When ordered Mg₀.₄Zn₀.₂Cd₀.₄S₀.₄Te₀.₆ (Cm, monoclinic) is calculated with DFT-LDA (remark: doubtful: it includes the strain energy of another functional's geometry), the E_mix (ref. Mg₂Cd₃S₂Te₃ and Mg₂Zn₃S₂Te₃, both Imm2) is 5.324 meV per atom.